DFT results

| Formula | System | Theory | Result |
|---|---|---|---|
| polar o-HfO2 with 6.25% of the cations replaced by Sr and 3.12% of the O sites left vacant as compensation | epitaxial constraint: polar phase (001), biaxial strain 0%, orientation of lowest energy for this phase, 1 SQS, Hf30Sr2O62 | r2SCAN+rVV10 | effective coordination number of strontium 6.1; mean interatomic distance from Sr to its bonded neighbors 2.446 Å; effective coordination number of hafnium 6.5; mean interatomic distance from Hf to its bonded neighbors 2.124 Å; effective coordination number of oxygen 3.3; mean interatomic distance from O to its bonded neighbors 2.127 Å |
| Hf0.5Zr0.5O2 (polar orthorhombic, No. 29) doped with Sr and Ta on 6.25% and 12.5% of the cation sites respectively | zero pressure, one Hf13Zr13Ta4Sr2O64 SQS | r2SCAN+rVV10 | effective coordination number of strontium 6.9; mean interatomic distance from Sr to its bonded neighbors 2.394 Å; effective coordination number of oxygen 3.2; mean interatomic distance from O to its bonded neighbors 2.125 Å |